Computed values

Compound  System  Theory  Remark  Result
zinc interstitial in amorphous Ru50Ti50  relaxed from the largest voids, site-averaged  PBEsol on r²SCAN geometries  the same calculation in r2SCAN missed its lab check; a learned potential made the glass; some hops don't start from their lowest state; single hops understate the barrier to diffusion  smallest single-jump activation barrier 1.05 eV
zirconium interstitial in amorphous Ru37Ta37N26  relaxed from the largest voids, site-averaged  PBEsol on r²SCAN geometries  the same calculation in r2SCAN missed its lab check; a learned potential made the glass; single hops understate the barrier to diffusion  smallest single-jump activation barrier 1.98 eV; solution energy at the saddle point of the lowest-barrier hop, relative to bulk Zr 1.08 eV
gallium interstitial in amorphous Ru80P20  relaxed from the largest voids, site-averaged  PBEsol on r²SCAN geometries  the same calculation in r2SCAN missed its lab check; a learned potential made the glass; single hops understate the barrier to diffusion  smallest single-jump activation barrier 1.11 eV
phosphorus interstitial in amorphous Ta4N  relaxed from the largest voids, site-averaged  DFT (r2SCAN)  this method missed its lab check; a learned potential made the glass; single hops understate the barrier to diffusion  smallest single-jump activation barrier 2.23 eV; solution energy at the saddle point of the lowest-barrier hop, relative to bulk P -0.28 eV
an extra Sb atom in amorphous Ta39Al14N47  relaxed from the largest voids, mean over sites  RPBE on r²SCAN geometries  the same calculation in r2SCAN missed its lab check; a learned potential made the glass; other atoms move most in some hops; single hops understate the barrier to diffusion  smallest single-jump activation barrier 2.21 eV; solution energy at the saddle point of the lowest-barrier hop, relative to bulk Sb 4.68 eV
lithium interstitial in amorphous TaC  relaxed from the largest voids, site-averaged  RPBE on r²SCAN geometries  the same calculation in r2SCAN missed its lab check; a learned potential made the glass; the glass settled further at some sites; single hops understate the barrier to diffusion  smallest single-jump activation barrier 1.60 eV
an extra Au atom in amorphous Ni50Ta50  relaxed from the largest voids, mean over sites  PBEsol on r²SCAN geometries  the same calculation in r2SCAN missed its lab check; a learned potential made the glass; other atoms move most in some hops; single hops understate the barrier to diffusion  smallest single-jump activation barrier 2.34 eV
indium interstitial in amorphous Ni55W45  relaxed from the largest voids, site-averaged  RPBE on r²SCAN geometries  the same calculation in r2SCAN missed its lab check; a learned potential made the glass; other atoms move most in some hops; some hops end in hardly any well; single hops understate the barrier to diffusion  smallest single-jump activation barrier 2.04 eV